When Tl on Si's site in diamond cubic Si [Fd-3m] (in its lowest form at each charge) is calculated with DFT-HSE06, the hydrostatic strain-induced shift in formation energy for charge state q = -1 at ΔV/V = -1.5%, with EF at the valence band maximum is 112 meV, the hydrostatic strain-induced shift in formation energy for charge state q = -1 at ΔV/V = +1.5%, with EF at the valence band maximum is -110 meV, the E_f(ε) − E_f(0) for charge state q = -1 with EF at the VBM, biaxial strain ε = -2% in the (001) plane, most favorable orientation is 86 meV, the E_f(ε) − E_f(0) for charge state q = -1 with EF at the VBM, biaxial strain ε = +2% in the (001) plane, most favorable orientation is -359 meV, the change in defect formation energy at -1% strain under uniaxial stress along [110] for charge state -1, most favorable orientation, Fermi level at the VBM is -31 meV and the change in defect formation energy at +1% strain under uniaxial stress along [110] for charge state -1, most favorable orientation, Fermi level at the VBM is -84 meV.